Computed values

Calculations on Cu$_2$MgLa$_2$ in #127 with r2SCAN yield a shear modulus of 16 GPa and a Young's modulus of 44 GPa.
With HSE06, we obtain for VO2 in Pca21 a largest atomic moment of 0.79 μB, a magnetisation of 0.40 T and a lead of parallel spins over the best other order of 10 meV per magnetic atom.